{"formula": "WGe2", "sg": "C2/m", "xc": "r2SCAN", "volume per atom [Å³/atom]": 17.0}
{"formula": "cubic ErIr3B", "sg": "Pm-3m, No. 221", "xc": "r2SCAN", "E_form [eV per atom]": -0.76}
{"formula": "hexagonal Ca3IrIn5", "sg": "P-62m, No. 189", "xc": "r2SCAN", "calculated band gap [eV]": 0.00}
{"formula": "monoclinic Ba4Mg(CN2)4F2", "sg": "P21/c, No. 14", "xc": "r2SCAN", "ρ_calc [g/cm^3]": 4.47, "energy above the lowest-energy combination of other phases [meV atom⁻¹]": -26, "cohesive energy [eV per atom]": 5.67}
{"formula": "InSnTe3", "sg": "P21/m", "xc": "optB88-vdW", "magnetization M [μB/atom]": 0.00}
{"formula": "orthorhombic CuCrO4(021) surface", "sg": "Pnma, No. 62", "xc": "r2SCAN+U+rVV10", "ionisation energy [eV]": 7.97}
{"formula": "tetragonal NdGaCl4(213) surface", "sg": "I41/amd, No. 141", "xc": "r2SCAN+rVV10", "remark": "perhaps lowered by a distortion", "surface energy [J/m²]": 0.23}
{"formula": "tetragonal SrCu2Ge2(103) surface", "sg": "I4/mmm, No. 139", "xc": "r2SCAN", "surface energy [J/m²]": 0.86}
{"formula": "monoclinic CuGa2Si4O12", "sg": "P21, No. 4", "xc": "r2SCAN+U+rVV10", "B_0 [GPa]": 62}
{"formula": "monoclinic Be2Ge2AsP3(010) surface", "sg": "Pc, No. 7", "xc": "the study of adsorption in HSE06 (starting from r2SCAN's structures)", "CO adsorption energy (HSE06) [eV]": -0.63}
{"formula": "triclinic Si31P2Se32S31", "sg": "P1, No. 1", "xc": "vdW-DF3-opt2", "calculated band gap [eV]": 0.53}
{"formula": "GdMgZn2N16H32Cl8", "sg": "C2/m", "xc": "r2SCAN+rVV10", "modulus of rigidity (G) [GPa]": 10, "Young's modulus (Y) [GPa]": 26}
{"formula": "Cu16SnSi7O24", "sg": "Pm", "xc": "B3LYP", "volume per atom [Å³/atom]": 13.8}
{"formula": "rhombohedral CsDySeS", "sg": "R3m, No. 160", "xc": "the study of doping limits (r2SCAN+rVV10, against HSE06's band edges)", "p-type pinning level E_pin − E_VBM [eV]": -0.37, "n-type Fermi-level pinning position below the conduction band edge [eV]": -0.86, "max(n-type doping limit below CBM, p-type doping limit above VBM) [eV]": -0.37}
{"formula": "TiFeOs2Al2", "sg": "P-3m1", "case": "(10-10) surface", "xc": "r2SCAN", "surface energy [J/m²]": 2.75}
{"formula": "cubic Sr3PI3", "sg": "I4132, No. 214", "xc": "HSE06", "magnetization M [μB/atom]": 0.00}
{"formula": "monoclinic Y6Ir2O", "sg": "P21/c, No. 14", "xc": "r2SCAN", "ρ_calc [g/cm^3]": 7.31, "energy above the lowest-energy combination of other phases [meV atom⁻¹]": 28, "cohesive energy [eV per atom]": 5.87, "DOS at E_F [per eV per atom]": 0.76}
{"formula": "rhombohedral Mg4Cd4O(O2)F12", "sg": "R3m, No. 160", "xc": "HSE06", "calculated minimum direct band gap [eV]": 3.75, "calculated electronic band gap E_g with SOC included [eV]": 3.72}
{"formula": "rhombohedral Li4TaNb3O12", "sg": "R3, No. 146", "xc": "HSE06", "E_form [eV per atom]": -2.69}
{"formula": "trigonal Ba2LuScH2O4", "sg": "P3121, No. 152", "xc": "r2SCAN", "modulus of rigidity (G) [GPa]": 58, "Young's modulus (Y) [GPa]": 144}
{"formula": "monoclinic K7Li5Ba5Zn6GeF36", "sg": "Cm, No. 8", "xc": "HSE06", "calculated band gap [eV]": 5.41}
{"formula": "CaMnO3", "sg": "Pnma", "case": "ion: H, by: interstitial, directions: 3", "xc": "a search for hops corrected in HSE06 (with a learned potential, which alone relaxed some or all structures)", "3D migration barrier of interstitial H (HSE06) [eV]": 0.44}
{"formula": "rhombohedral La2Pd6Si", "sg": "R-3m, No. 166", "xc": "r2SCAN", "B_0 [GPa]": 124}
{"formula": "tetragonal ZrVGe", "sg": "I4/mmm, No. 139", "xc": "r2SCAN", "ρ_calc [g/cm^3]": 6.94, "energy above the lowest-energy combination of other phases [meV atom⁻¹]": -87, "cohesive energy [eV per atom]": 5.50, "DOS at E_F [per eV per atom]": 0.34}